DFT results

Task: estimate the HISS result for extra H atom at an interstitial site near the amorphous Al2O3/amorphous SiO2 interface (3.6 Å into the amorphous SiO2 from interface 1, bonded to 1 O at charge +1, bonded to 1 Si at charge -1) (remark: one site in one model; shallow levels aren't counted; its depth differs with its charge).
Answer: stable charge with the Fermi level at the VBM of amorphous Al2O3 1 e and stable charge with the Fermi level at the CBM of amorphous Al2O3 -1 e